Compound, Case, Functional, Remark, Result
gaseous TaCl4(StBu)⁻, "doublet, anion of: (tert-butanethiolato)tetrachlorotantalum", ωB97X-D3(BJ), -, maximum Hirshfeld atomic spin population for Cl 0.07; Hirshfeld spin population on the tert-butanethiolato ligand 0.10
an extra Ru atom in silicon-rich hydrogenated amorphous silicon nitride (SiN:H) with 13% H, "charge +2, Fermi level at mid-gap, mean over cells' lowest sites", PBEsol on r2SCAN geometries, not checked against measurements; the glass is a bond-switching model, solution energy referenced to bulk Ru 2.40 eV; insertion energy relative to an isolated Ru atom -5.37 eV
Ta(110) (clean surface), "ordered monolayer of the thiol C6H6S (R-SH → RS* + ½ H2, R = phenyl), areal density 4.35 nm⁻², 2-molecule supercell", optB88-vdW on rev-vdW-DF2 geometries, this kind of calculation missed its lab check; such changes were mostly too negative; noisy by about 0.05 eV, change in work function after coating (Δφ) -2.05 eV
adsorbed MoO(OH) on Mo(110), -, RPBE//rev-vdW-DF2, the same calculation in rev-vdW-DF2 missed its lab check, formation energy E_f with respect to solid molybdenum and gaseous H2O and H2 -1.04 eV